Computed values

Compound	System	Theory	Remark	Smallest bonded O–Hf distance [Å]	Largest bonded O–Hf distance [Å]	Interatomic distance of the O-Sn bond (substrate to adsorbate) [Å]
(001)-oriented monoclinic HfO2 after surface hydroxylation (7.6 × 10¹⁴ OH/cm² in bridging sites)	surface O atom (bonded to 2 Hf, and to Sn of the adsorbate; 0.6 Å below the adsorbate-free surface's top heavy atom; one of 2 alike) beside the adsorbed product of the step O-H* + Sn(NMe2)4 → O-Sn(NMe2)3* + HNMe2, coverage 0.95 per nm²	r2SCAN+rVV10	the product may have lower forms	2.05	2.16	2.12